First-principles data

When the reaction CoCp(CO)2 → Co(CO)2* + C5H5* (CoCp(CO)2 = dicarbonyl(cyclopentadienyl)cobalt) on amorphous HfO2 surface bearing 6.7 OH groups per nm² (1.19 nm² cell) is calculated with HSE06-D3(BJ)//r2SCAN+rVV10 (remark: r2SCAN+rVV10 missed its lab check on barriers; a lower path may exist; one patch of a glass that a learned potential made; the saddle may be that of another motion), the activation barrier from the adsorbed state is 2.14 eV and the ΔETS (vs. separated reactants) is 1.03 eV.

We ran RPBE//r2SCAN+rVV10 on the reaction C8H10N* + H2 → PhNMe2 + H* at a full inhibitor layer of N,N-dimethylaniline (bound by PhNMe2 → C8H10N* + ½ H2; 2.2 per nm²) on bare TiN(100) (1.78 nm² cell) (remark: r2SCAN+rVV10 missed its lab check on layers' densities and losses) and found that its activation barrier from the adsorbed state is 0.93 eV, its ΔETS (vs. separated reactants) is 0.99 eV, its ΔE_rxn (separated reactants → adsorbed products) is 0.00 eV, its net reaction energy with reactants and products at infinite separation is -0.67 eV and its ΔE_des (gaseous product) is -0.67 eV.

When the reaction Mo(cht)(CO)2* + H2 → Mo(cht)(CO)(H2)* + CO on β-Si3N4(0001) with 6.0 OH and 6.0 NH per nm², carrying the product of Mo(cht)(CO)3 → Mo(cht)(CO)2* + CO (1.50 nm² cell) is calculated with r2SCAN+rVV10 (remark: not checked against measurements; a lower path may exist; the precursor's own reaction is doubtful; the slab has a lower form), the activation barrier from the adsorbed state is 1.57 eV and the ΔETS (vs. separated reactants) is 1.50 eV.

When the reaction [C5H4N]H* + HfCl4 → [C5H4N]HfCl3* + HCl at a full inhibitor layer of pyridine (bound by pyridine → C5H4N* + H*; 2.0 per nm²) on a-MoO3 with 4.1 OH/nm² (Mo native oxide model) (1.46 nm² cell) is calculated with rev-vdW-DF2//r2SCAN+rVV10 (remark: not checked against measurements; from a constrained structure, not a true saddle; its electronic state is in doubt; one patch of a glass that a learned potential made), the activation barrier from the adsorbed state is 1.96 eV.